First-principles data

We ran HSE06@PBE on WS2 in P63/mmc and found that its calculated band gap Eg is 1.34 eV. As measured, it has a band gap of 1.4 eV (2H, bulk, indirect).
We ran PBE on a sheet of HfSe2 (two layers, parallel, Se over Se) and found that its valence band maximum below the vacuum level is 5.49 eV.